First-principles data

Compound & Space group & Case & Theory & Remark & Result \\
\hline
gaseous Hf(NMe2)(OH)3 & - & name: (dimethylamido)trihydroxohafnium & ωB97M-V//ωB97X-D3(BJ) & not checked against measurements & vertical ionization energy 7.99 eV; adiabatic ionization energy 7.42 eV \\
one Rh atom on suspended single-layer 1H-MoS2 containing one Mo vacancy & - & - & rev-vdW-DF2 on r2SCAN+rVV10 geometries & not checked against measurements; assumes that the spin changes freely; leaving the opening costs more & barrier to pass through the sheet from its deepest site 3.54 eV \\
OH adsorbed on hydroxylated anatase TiO2(001), with 4.7 terminal OH per nm² & - & coverage 0.78 per nm², intact & r2SCAN+rVV10 & the real surface's reconstruction is left out & net Bader charge on the adsorbate -0.32 e; vacuum level shift on adsorption -0.15 eV; magnitude of the adsorbate's Hirshfeld spin moment 0.52 μB \\
substitutional Ge on the Al site at the 180° domain wall lying in the (21-30) plane of wurtzite AlN & - & array of kinks spaced 2.5 cells apart on an IDB*, wall moves as the kinks move, defect of charge +1, wall area 82 Å²/defect & LDA on r2SCAN+rVV10 geometries & not checked against measurements; uncorrected for its images' field, which can attract the wall & barrier for the wall to step through the defect (easier direction) 1.178 eV; barrier for the wall to step through the defect (harder direction) 1.179 eV; highest overall climb for the wall to pass the defect (easier direction) 1.260 eV; highest overall climb for the wall to pass the defect (harder direction) 1.269 eV \\
e + Si(O)HBr → O + SiHBr+ + 2e (dissociative ionization, gas phase) & - & - & PBE0-D3(BJ)//ωB97X-D3(BJ) & not checked against measurements & thermochemical threshold energy at 0 K 14.74 eV \\
F overlayer of adatoms on Si-terminated TaSi2(10-12) & - & lateral cell area: 1.53 nm² & RPBE//rev-vdW-DF2 & not checked against measurements; the surface itself rearranges; at best metastable in rev-vdW-DF2; may be far too high, as forms that rebuild the surface were set aside & mean formation energy per adsorbate (21.0 per nm², against F2(g)) -3.36 eV \\
a-InGaZnO4 & - & In atom (neighbours O at 2.08, 2.10, 2.12, 2.18 and 2.29 Å; nearest metal Ga at 3.12 Å), pristine, quenched model 1 & HSE06 ΔSCF on r2SCAN geometries & not checked against measurements; a learned potential made the glass & core-level In 3d binding-energy shift (relative to its element's mean in the defect-free film) -0.25 eV \\
densified amorphous SiO2 & - & one NH3 molecule, at one cell's bottleneck, in a ring of 6 Si and 6 O atoms, centred 2.05 Å from the nearest atom of the undisturbed glass, closest contact H to O 1.70 Å, at the transition state & r2SCAN+rVV10 & the glass is a bond-switching model; a lower path may be missing & harmonic wavenumber of the guest with the glass held still (highest mode) 3600 cm-1; harmonic wavenumber of the guest with the glass held still (2nd highest mode) 3510 cm-1; harmonic wavenumber of the guest with the glass held still (3rd highest mode) 3430 cm-1; harmonic wavenumber of the guest with the glass held still (4th highest mode) 1690 cm-1; harmonic wavenumber of the guest with the glass held still (5th highest mode) 1640 cm-1; harmonic wavenumber of the guest with the glass held still (6th highest mode) 1380 cm-1 \\
otherwise hydrogen-terminated 4H-SiC(000-1) surface with steps one bilayer high & - & reaction F* + H* → HF(g) (recombinative desorption) at two neighbouring atoms of a step's edge (Si-F and Si-H), lateral cell area of 2.62 nm² & ωB97M-V//r2SCAN+rVV10 & not checked against measurements; a structure isn't fully relaxed; its electronic state is in doubt & reaction energy (to the separated products) 5.06 eV \\
pristine Ru(0001) & - & N atom (bonded to H, and to 3 Ru of the surface) of intact adsorbed NH, adsorbate coverage of 0.99 per nm² & PBEsol ΔSCF on r2SCAN+rVV10 geometries & not checked against measurements & core-level N 1s binding-energy shift (relative to N bonded to 3 H in gaseous NH3, after adding the adsorbate-free surface's work function) -2.47 eV \\
m-ZrO2(-111) hydroxylated with 4.5 bridging OH nm⁻² & - & H2O adsorbed on a full inhibitor layer of 3-hexyne (bound by hexyne + H* → C6H11*; 3.0 per nm²), slab cell with a surface area of 1.33 nm² & rev-vdW-DF2//r2SCAN+rVV10 & r2SCAN+rVV10 missed its lab check on layers' densities and losses & molecular adsorption energy (negative if bound) -1.11 eV \\
cubic Y2O3 & Ia-3 & substitutional fluorine impurity at the oxygen site next to a hydrogen interstitial, minimum-energy configuration at every charge state & r²SCAN & not checked against measurements & relaxation volume (charge -1, Fermi level at the valence band top) 6.0 Å³; relaxation volume (charge -1, Fermi level at the conduction band bottom) 1.7 Å³ \\
(100)-oriented orthorhombic Hf0.5Zr0.5O2 on amorphous SiO2 & - & Si atom (bonded to 4 O at 1.57 to 1.69 Å; 2.1 Å from the defect's centre; 0.1 Å into the amorphous SiO2 from the interface) at an O vacancy (charge +2; 2.1 Å into the amorphous SiO2 from the interface) in a stack & HSE & one small model of the interface; the alloy is an ordered stand-in; includes a wider rearrangement of the stack & intrinsic-atomic-orbital (IAO) charge of Si (ground state) 1.66 e \\
monoclinic HfO2 & P21/c & Si on Hf's site next to interstitial N, charge +1, C1 symmetry, local vibrational mode: the highest of 4 & r²SCAN & its lab check passed, but had no case like this & isotope shift of the harmonic wavenumber (¹⁵N in place of ¹⁴N at the defect's N) -18.0 cm-1; isotope shift of the harmonic wavenumber (³⁰Si in place of ²⁸Si at the defect's Si) -1.9 cm-1; isotope shift of the harmonic wavenumber (¹⁸O in place of ¹⁶O at an O 1.42 Å from the defect's N) -16.6 cm-1 \\
clean (100) surface of TiN & - & reaction Ru(chd)(CO)3 → C9H7O3Ru* + H* (by C-H scission, on the surface's metal atoms; Ru(chd)(CO)3 = tricarbonyl(1,3-cyclohexadiene)ruthenium), slab cell with a surface area of 1.16 nm² & r2SCAN+rVV10 & not checked against measurements & reaction energy (from the separated reactants to the adsorbed products, with the surface annealed) -1.18 eV \\
amorphous Si3N4 with 4.3 NH2 and 4.3 NH per nm² & - & Cl atom (bonded to Si; Cl-Si 2.04 Å; one of 4 alike) of intact adsorbed Si2Cl6, coverage 0.86 per nm² & r2SCAN on r2SCAN+rVV10 geometries & one small patch, and a learned potential made the glass; the surface is metastable, as it has a lower form & Bader charge of Cl (ground state) -0.73 e; Bader charge of Cl (with the core hole, counting its charge) 0.03 e; adsorbate's gain of Bader electrons with the core hole (which overstates the charge transfer) 0.12; range of the initial-state Cl 2p3/2 shifts over the like atoms (highest less lowest) 0.65 eV \\
Pbca HfO2 doped with Mo on 12.5% of cation sites, charge-compensated by vacancies on 6.25% of cation sites & - & relaxed lattice parameters and positions (zero stress), one Hf26Mo4O64 SQS, no configurational averaging & r²SCAN & not checked against measurements & energy relative to the polar Pca21 phase 19.5 meV per formula unit \\
HfCl4 adsorbed on Cl-terminated Si(100)-(2×1) with one Cl per dimer atom & - & undissociated, 0.85 molecules/nm² & r2SCAN+rVV10 & - & shortest nonbonded distance from adsorbate Hf to surface Cl 3.69 Å; largest change in Hf-Cl bond length on adsorption 0.008 Å \\
ZrO2 (polar orthorhombic Pca2₁) doped with Sc on 6.25% of the cation sublattice and charge-balanced by vacancies on 1.56% of O sites & - & (001) film, -2% biaxial strain, Zr30Sc2O63 SQS cell, homogeneous polarization switching via the tetragonal phase & r2SCAN+rVV10 & - & mean travel of the anions relative to the cations 0.570 Å; effective charge of an anion over its travel -2.04 e \\
wurtzite-type AlN with beryllium substituted on 8.33% and tin on 8.33% of the cation sites & - & σ = 0, monodomain, single SQS configuration, Al40Be4Sn4N48 & r2SCAN+rVV10 & not checked against measurements & piezoelectric constant e33 1.60 C/m²; piezoelectric constant e31 -0.60 C/m²; piezoelectric constant e15 -0.31 C/m²; piezoelectric constant e31,f of a clamped film -1.08 C/m² \\
bare Cu(111) & - & reaction [C5H7O2]* + Hf(NEtMe)4 → NEtMe* + [C5H7O2]Hf(NEtMe)3* (Hf(NEtMe)4 = tetrakis(ethylmethylamido)hafnium) at a full inhibitor layer of acetylacetone (enol) (bound by Hacac → C5H7O2* + ½ H2; 2.7 per nm²), 1.48 nm² cell & optB88-vdW//r2SCAN+rVV10 & not checked against measurements & reaction energy (from the separated reactants to the adsorbed products) -0.78 eV \\
amorphous In-Ga oxide (In:Ga = 1:2) & - & In atom (neighbours O at 2.09, 2.09, 2.13, 2.16 and 2.21 Å; nearest metal Ga at 3.11 Å; 3.81 Å from the defect) at an O vacancy (charge +1; the missing O was bonded to 4 In; nearest metals In at 2.2 Å, In at 2.3 Å, In at 2.3 Å, Ga at 3.3 Å and Ga at 3.6 Å) & HSE06 on r2SCAN geometries & not checked against measurements; a learned potential made the glass; it may ionize in a larger cell; this method's Ga and In couplings were 30 to 70% too small in two measured radicals; the isotropic part lacks core polarization; this form is never the stable one in HSE06 & isotropic ¹¹⁵In hyperfine coupling 120 MHz; principal ¹¹⁵In hyperfine value (smallest in size) 119 MHz; principal ¹¹⁵In hyperfine value (middle in size) 119 MHz; principal ¹¹⁵In hyperfine value (largest in size) 123 MHz \\
gas-phase dissociative ionization e⁻ + i-C3F7I → CF3CFICF2 + F⁺ + 2 e⁻ & - & parent molecule: heptafluoro-2-iodopropane & r2SCAN-D4//ωB97X-D3(BJ) & - & thermochemical threshold energy at 0 K 22.49 eV \\
polar orthorhombic (Pca2_1) ZrO2, Al on 6.25% of cation sites, Ce on 3.12% of cation sites, compensating O vacancies on 1.56% of O sites & - & zero stress, one Zr29Al2CeO63 SQS supercell, coherent switching, oxygen moving across the cation planes, Pbcm pathway & LDA & not checked against measurements & switching barrier 127.7 meV per formula unit; energy of the reversed state relative to the start, with the dopants left in place 22.0 meV per formula unit; spontaneous polarization (half the charge switched along c) 76.3 μC/cm² \\